Simulation summary

HSE run on low-density a-InGaZnO4 (4.75 g/cm³) with interstitial H, 168-atom supercell, sample 1, E_F at the CBM, referenced to ½H2 (remark: a learned potential made the glass; not checked against measurements; includes a lasting rearrangement of the glass) finished: formation energy of a hydroxyl with two nearby trapped electrons at the most stable site in charge state -1 = -0.36 eV